We ran rev-vdW-DF2//r2SCAN+rVV10 on the reaction O-H* + Al(OMe)3 → O-Al(OMe)2* + MeOH (first ligand exchange) on OH-terminated α-cristobalite SiO2(101) with 4.9 OH nm⁻² as single silanols (lateral cell size 1.63 nm²) (remark: not checked against measurements) and found that its initial-state adsorption energy ΔE_ads (negative if energetically favourable) is -1.77 eV, its E(separated products) − E(separated reactants) is -1.42 eV, its energy of the separated products relative to the separated reactants for the best site identified is -1.60 eV, its net energy change for adsorption plus surface reaction, starting from separated reactants and excluding product desorption is -2.50 eV and its energy change on desorption of the product molecule (adsorbed → gas) is 1.08 eV.